According to DFT (r2SCAN), monoclinic Na3LaBi2S6 (C2/m) has a hull distance of 0.0 meV/atom, an atomisation energy per atom of 3.75 eV per atom, a calculated density of 4.63 g/cm³ and a ΔH_f (incl. SOC) of -1.238 eV per atom.